Simulation summary

crystal & symmetry & system & method & remark & result \\
\hline
tungsten hemiboride (W$_{2}$B) & I4/mcm & r2SCAN lattice parameters and atomic positions & r2SCAN with spin–orbit coupling & the lattice has imaginary phonons at 295 K in one or more functionals & mean Fermi velocity 6.00 ×10⁵ m/s \\
amorphous InGaZnO4 of low density (4.75 g/cm³) & - & O atom (bonded to 1 In and 2 Ga; 2.89 Å from the defect) at an O vacancy holding two H (charge +2; as one H on metal and a hydroxyl; the missing O was bonded to 1 In, 1 Ga and 1 Zn; nearest metals Ga at 1.8 Å, In at 2.1 Å, Zn at 2.6 Å, Ga at 3.1 Å and Zn at 3.8 Å) & HSE06 on r2SCAN geometries & such values missed their lab check; a learned potential made the glass & quadrupole coupling C_Q of ¹⁷O 5.81 MHz \\
the gas-phase ligand exchange TaBr5 + AlH(CH3)2 → TaHBr4 + Al(CH3)2Br & - & - & PW6B95-D3(BJ)//ωB97X-D3(BJ) & not checked against measurements & reaction enthalpy at 298 K -52.5 kJ/mol \\
production of PF$_{3}$⁻ plus Rh(PF$_{3}$) by dissociative attachment of a free electron to vapor-phase Rh(PF$_{3}$)$_{2}$ & - & - & ωB97M-V//ωB97X-D3(BJ) & not checked against measurements & thermochemical threshold energy at 0 K 1.65 eV \\
gaseous Mo(CO)4(NH3) & - & name: amminetetracarbonylmolybdenum & ωB97M-V//ωB97X-D3(BJ) & - & C 2p share of the extra electron's orbital in the relaxed anion 41 %; Mo 4d share of the extra electron's orbital in the relaxed anion 23 %; O 2p share of the extra electron's orbital in the relaxed anion 15 %; Mo 5s share of the extra electron's orbital in the relaxed anion 6 %; C 2s share of the extra electron's orbital in the relaxed anion 4 %; share of the extra electron's orbital in the relaxed anion that lies outside the free atoms' occupied shells 10 % \\
bond cleavage in adsorbed SiCl$_{2}$F yielding SiCl$_{2}$* + F* on the Mo/Si termination of tetragonal MoSi$_{2}$(110) & - & - & RPBE//rev-vdW-DF2 & no saddle was found on the path & energy of the proposed path's top above the adsorbed reactant 0.40 eV \\
O vacancy in amorphous In–Ga–O with a cation ratio In:Ga of 1:5 & - & N = 180 atoms, sample 5 & DFT (r2SCAN) & a learned potential made the glass; not checked against measurements; the RPA puts such levels lower in energy; corrected for the glass's own relaxation & transition level below conduction band (+2/0, between each charge's most stable site) 0.01 eV \\
Si(100)-(2×1), with one NH2 and one H on each dimer, and every NH2 on the same side of the row & - & O atom (in ClMoO2; bonded to Mo; one of 2 alike) of the adsorbed product of the step N-H* + MoO2Cl2 → N-MoO2Cl* + HCl, coverage 0.85 per nm² & r2SCAN on r2SCAN+rVV10 geometries & the product may have lower forms & Bader charge of O (ground state) -0.86 e \\
polar orthorhombic (Pca21) HfO2 with W on 6.25% of the cation sites and compensating vacancies on 3.12% of the cation sites & - & stress-free, one quasi-random Hf29W2O64 cell, uniform polarization reversal with the polar and spacer layers swapping roles & DFT (r2SCAN) & not checked against measurements & switching barrier 51.3 meV per formula unit; energy of the reversed state relative to the start, with the dopants left in place 8.3 meV per formula unit; spontaneous polarization (half the charge switched along c) 53.3 μC/cm² \\
YPd$_{2}$Si & Pnma & structure relaxed with r2SCAN, axes chosen so that a > b > c & DFT (r2SCAN) & - & product ρλ of resistivity and mean free path (constant mean free path, along a) 31.3 ×10⁻¹⁶ Ω m²; product ρλ of resistivity and mean free path (constant mean free path, along b) 20.0 ×10⁻¹⁶ Ω m²; product ρλ of resistivity and mean free path (constant mean free path, along c) 48.4 ×10⁻¹⁶ Ω m²; product ρλ of resistivity and mean free path (constant mean free path, from the conductivity's mean over directions) 29.3 ×10⁻¹⁶ Ω m² \\
pristine Mo(110) surface & - & reaction TiCl4 → TiCl3* + Cl* (dissociative adsorption), surface cell area 1.12 nm² & r2SCAN+rVV10 & - & zero-point correction to the adsorption energy before reaction 0.00 eV \\
aluminium nitride (AlN) & P6$_{3}$mc & (10$\bar{1}$0) cleavage with As replacing N atoms at the fracture plane, wurtzite (B4), planar density of As: 1.62 at./nm² (1 per 4 planar primitive cells), electrically neutral cell, cut through the 1.79 Å interlayer gap, termination: Al and N on both sides, As on the relaxed post-cleavage surface & DFT (r2SCAN) & - & Bader charge of As -2.03 e; shortest As-Al distance 2.317 Å; height of As above the outermost host atom 1.03 Å \\
near-interface oxygen vacancy in a-HfO$_{2}$/a-In$_{2}$O$_{3}$ & - & 0.0 Å into the amorphous HfO2 from interface 1, total charge +2, reaction: H in the O vacancy + H on a nearby anion → the vacancy + H2 & r2SCAN + transition-state theory with a kT/h prefactor & one path at one site in one model; an end point may not be fully relaxed; may include a change elsewhere in the stack; the start differs between HSE06 and r2SCAN; not checked against measurements & log10 of the zero-point-corrected forward rate per second (at 125 °C) 4.5; log10 of the zero-point-corrected forward rate per second (at 400 °C) 8.2 \\
polar dissociation of an isolated GeH(OH) molecule to GeH⁺ and OH⁻ by electron impact & - & - & ωB97M-V//ωB97X-D3(BJ) & not checked against measurements & thermochemical threshold energy at 0 K 10.22 eV \\
a shorted capacitor of wurtzite Al0.67Sc0.33N (0001) on Ti-ended TiN(111) and under Ru(0001) & - & 8 cation planes thick, ordered alloy with zigzag chains of the rarer cation, rock-salt TiN and hcp Ru strained to fit the film, abrupt single-domain model, polarized away from the top interface & RPBE on r2SCAN+rVV10 geometries & the same calculation in HSE06 missed its lab check; the bottom electrode is strained by up to 5.6% & electron barrier (interface that the polarization points away from) 1.43 eV; electron barrier (interface that the polarization points toward) 1.54 eV; hole barrier (interface that the polarization points away from) 1.56 eV; hole barrier (interface that the polarization points toward) 1.44 eV \\
gas-phase formation of the bare W⁺ ion via e⁻ + W(PH$_{3}$) → W⁺ + PH$_{3}$ + 2e⁻ & - & - & CCSD(T)//ωB97X-D3(BJ) & not checked against measurements; a ground state's spin is unsure; the neutral has a lower form & thermochemical threshold energy at 0 K 8.50 eV \\
a-In–Ga–Zn–O with cation ratio In:Ga:Zn = 4:1:1 & - & O atom (neighbours Ga at 1.81 Å (which has 4 O), In at 2.18 Å (6 O), In at 2.20 Å (5 O); 2.52 Å from the defect) at an O vacancy (charge +2; the missing O was bonded to 3 In and 1 Ga; nearest metals In at 2.2 Å, Ga at 2.2 Å, In at 2.4 Å, In at 2.7 Å and Zn at 3.0 Å) & r2SCAN with half a core hole & such values missed their lab check; a learned potential made the glass; includes a lasting rearrangement of the glass & shift of the onset of the O K-edge absorption (relative to the same atom without the defect) -0.64 eV; shift of the centroid of the O K-edge absorption (relative to the same atom without the defect) -0.36 eV \\
Ru(EtCp)2 adsorbed on bare Ni(111) & - & undissociated, 1.20 molecules/nm² & rev-vdW-DF2 & partly dissociated, with a bond stretched by over 18% & shortest bond from adsorbate Ru to surface Ni 2.44 Å \\
LaBr$_{2}$⁻(g) → LaBr⁻(g) + Br(g) & - & - & ωB97M-V//ωB97X-D3(BJ) & not checked against measurements & dissociation energy at 0 K 4.93 eV \\
bixbyite diindium trioxide & Ia$\bar{3}$ & vacancy–Zn defect pair (V$_{In}$–Zn$_{In}$), charge -1, spin 1/2, on the In site with 6 O at a mean 2.18 Å and the In site with 6 O at a mean 2.19 Å, about C1 symmetry, nucleus: O with 1 Zn at 2.13 Å and 3 In at 2.17 to 2.20 Å, 2.88 Å from the atom with the most spin & DD-PBE0 on HSE06 geometries & the sign means little, as η is near 1 & quadrupole coupling eQVzz/h of ¹⁷O 0.82 MHz \\
gaseous Mg(SMe)2 & - & name: bis(methanethiolato)magnesium & binary-encounter-Bethe (BEB) theory on Hartree-Fock orbitals with an ωB97M-V threshold & not checked against measurements & total electron-impact ionization cross section at 10 eV 0.641 Å²; total electron-impact ionization cross section at 12 eV 2.19 Å²; total electron-impact ionization cross section at 15 eV 4.64 Å²; total electron-impact ionization cross section at 20 eV 8.55 Å²; total electron-impact ionization cross section at 30 eV 13.4 Å²; total electron-impact ionization cross section at 50 eV 16.6 Å² \\
CH$_{2}$CH(CH)O on the (111) surface of iridium & - & - & RPBE//rev-vdW-DF2 & the same calculation in rev-vdW-DF2 missed its lab check & formation energy (against CH4(g), H2O(g) and H2(g)) 4.94 eV \\
β-trisilicon tetranitride & - & Ga dopant on a Si site, most stable geometry for each charge state & DFT (r2SCAN) & not checked against measurements & transition level above valence band (0/-1) 0.21 eV; pressure coefficient of the transition level's height above the valence band (0/-1) 0 meV/GPa; pressure coefficient of the transition level's depth below the conduction band (0/-1) 14 meV/GPa \\
vanadium trialuminide (Al$_{3}$V) & I4/mmm & Al vacancy, Al 4d site, D0_22 structure & r2SCAN + dilute-defect thermodynamics & not checked against measurements; its electronic state is unsure & effective formation energy at low temperature (stoichiometric crystal) 2.16 eV \\